Compound  Symmetry  Theory  Volume [Å³/atom]
cadmium rhodium oxide CdRh<sub>2</sub>O<sub>4</sub>  Fd-3m  r2SCAN  12.2